{"formula": "CsAuHgTe2", "sg": "Cmme, no. 67", "xc": "MACE-MPA-0 (machine-learned potential)", "lowest zone-center optical phonon frequency (negative if imaginary) [cm-1]": 10.87}
{"formula": "In2Ga4NP4As", "sg": "P1, no. 1", "case": "-1% biaxial strain in the (100) plane", "xc": "DFT (PBEsol)", "computed band gap [eV]": 0.28}